DFT results

LAK on r2SCAN geometries run on amorphous-phase InGaZnO4, Ga atom (bonded to 4 O; 3.02 Å from the defect) at interstitial H (charge +1; as a hydroxyl; nearest metals In at 2.6 Å, Ga at 2.7 Å, Zn at 2.7 Å, Zn at 2.8 Å and Ga at 3.0 Å) (remark: such values missed their lab check; a learned potential made the glass) finished: ⁷¹Ga quadrupole coupling C_Q (eQV_zz/h) = 24.2 MHz